Simulation summary

r²SCAN gives a Re-on-Zn substitution in zinc-blende ZnSe a Bader charge of the Re atom in charge state +3 of 1.06 e, a Bader charge of the Re atom in charge state +2 of 0.96 e and a Bader charge of the Re atom in charge state +1 of 0.82 e. r²SCAN predicts that a Re-on-Zr substitution in ordered Hf0.5Zr0.5O2 (space group P-1) (an ordered alloy) has a Bader charge of the Re atom in charge state +3 of 3.07 e, a Bader charge of the Re atom in charge state +2 of 2.83 e, a Bader charge of the Re atom in charge state +1 of 2.58 e, a Bader charge of the Re atom in charge state 0 of 2.28 e, a Bader charge of the Re atom in charge state -1 of 1.90 e and a Bader charge of the Re atom in charge state -2 of 1.56 e.